First-principles data

PBEsol predicts that the Sb(Hf) defect in Ni₂HfSi₂ (I4/mmm, no. 139) (1 of 5 replaced) has an energy of substitution of 4.18 eV.
r²SCAN-L predicts that the Tl(In) defect in InLa₃O (R3̄m, no. 166) (1 of 7 replaced) (remark: doubtful: it includes the strain energy of another functional's geometry) has an energy of substitution of 0.38 eV.
rVV10 gives the Bi(Te) defect (next to 2 Cd and 2 Hg) in Hg₃Cd₅Se₆Te₂ (P1, no. 1) (1 of 4 replaced) (remark: doubtful: it includes the strain energy of another functional's geometry) an energy of substitution of 1.34 eV.
PBEsol predicts that the S(Br) defect (2-fold site) in ScNaRb₂Br₆ (I4/m, no. 87) (1 of 30 replaced) has an energy of substitution of 2.73 eV.
r2SCAN gives the Zn(Fe) defect in gamma-elemental iron (1 of 27 replaced) an energy of substitution of -0.17 eV.
PET-OMat-S (machine-learned potential) predicts that Ni substituting for In (11-fold site) in Pt2In3 (P-3m1) (1 in 18) has an energy of substitution of 1.07 eV.
HSE06 gives the Hg(Zn) defect in Ga₂ZnMn (P4/mmm, no. 123) (1 of 8 replaced) an energy of substitution of 0.55 eV.
r2SCAN gives the Cr(Fe) defect in Ir₄FeY₂P₃ (P4̄m2, no. 115) (1 of 4 replaced) an energy of substitution of 0.61 eV.
vdW-DF-C09 gives the Pb(Cd) defect in rock-salt cadmium monoxide (1 of 16 replaced) (remark: doubtful: it includes the strain energy of another functional's geometry) an energy of substitution of 0.51 eV.
PET-MAD-S 1.6+D3(BJ) (machine-learned potential) gives the Cl(Se) defect (3-fold site) in laitakarite (Bi₄Se₃) (1 of 12 replaced) an energy of substitution of -0.06 eV.
SevenNet-l3i5 (machine-learned potential) gives Sn substituting for In (site 2 of 2) in In3AlAs4 (R-3m) (1 in 12) an energy of substitution of 0.02 eV.
BEEF-vdW predicts that the Pt(Rh) defect (site 1 of 2) in Al₁₆Rh₇Ti₆ (Fm3̄m, no. 225) (1 of 7 replaced) has an energy of substitution of -0.32 eV.
PET-OMat-S (machine-learned potential) predicts that Sn substituting for Al (site 1 of 2) in In3Al2P5 (Cm) (1 in 6) has an energy of substitution of 1.32 eV.
PBEsol+D3(BJ) gives As substituting for P (site 2 of 5) in SbP5 (Cm) (1 in 30) (remark: doubtful: it includes the strain energy of another functional's geometry) an energy of substitution of 0.15 eV.
LDA gives the Bi(Se) defect (next to 6 Pb) in Pb₂MgSe₃ (P3̄m1, no. 164) (1 of 12 replaced) (remark: doubtful: it includes the strain energy of another functional's geometry) an energy of substitution of 2.28 eV.
PBEsol gives F substituting for O (next to 1 Cd and 3 Zn) in Mg2CdZnO4 (P3m1) (1 in 16) an energy of substitution of -0.18 eV.
r2SCAN gives the Zn(Tl) defect (site 1 of 2) in Tl₂NaKO₂ (Cm, no. 8) (1 of 12 replaced) an energy of substitution of 0.45 eV.
r2SCAN predicts that the Ga(Ge) defect in Pd₇Ge (Fm3̄m, no. 225) (1 of 4 replaced) has an energy of substitution of -0.47 eV.
HSE06 gives the P(Se) defect in BiKSeTe (R3m, no. 160) (1 of 7 replaced) an energy of substitution of 2.58 eV.
HSE06 gives vanadium incorporated on the Ti sublattice in Nb₅Ta₂Ti (I4/mmm, no. 139) (1 of 4 replaced) an energy of substitution of -0.06 eV.
PBEsol gives Mn substituting for Cu in BaMgCu2 (P63/mmc) (1 in 16) an energy of substitution of 1.39 eV.
r²SCAN+rVV10 predicts that the Ag(Nb) defect (6-fold site) in hexagonal perovskite Nb₄Ba₅O₁₅ (1 of 4 replaced) has an energy of substitution of 12.61 eV.
PET-MAD-S 1.6 (machine-learned potential) gives the W(Cu) defect in tetra-auricupride (CuAu) (1 of 16 replaced) an energy of substitution of 2.56 eV.
LDA predicts that Se substituting for O in AgSO4 (I-4) (1 in 16) (remark: doubtful: it includes the strain energy of another functional's geometry) has an energy of substitution of 1.94 eV.